DFT results

HSE06 on r²SCAN geometries run on a-InGaZnO4 at a low density of 5.24 g/cm³, O atom (bonded to 2 In and 2 Zn; to 2 In and 1 Zn without the defect; 3.00 Å from the defect) at an O vacancy holding two H (charge 0; as two H on metals; the missing O was bonded to 2 Ga and 2 Zn; nearest metals Ga at 1.8 Å, Zn at 2.1 Å, Ga at 2.7 Å, Zn at 2.7 Å and Zn at 3.6 Å) (remark: such values missed their lab check; a learned potential made the glass; includes a lasting rearrangement of the glass) finished: quadrupole coupling C_Q of ¹⁷O = 2.94 MHz